First-principles data

## SnC3Si6 (space group Cm)
r2SCAN results
average bond length from Sn to its 4 closest atoms: 2.311 Å
average bond length from C to its 4 closest atoms: 1.966 Å

## Ag2ZnSnS4 (space group Pc)
HSE06 results
average bond length from Sn to its 4 closest atoms: 2.409 Å

## ordered Sn0.25Si0.75 (space group P2/m)
r2SCAN results
average bond length from Sn to its 4 closest atoms: 2.596 Å

## Zn4Sn3GeN8 (space group P1)
HSE06 results
average bond length from Sn to its 4 closest atoms: 2.052 Å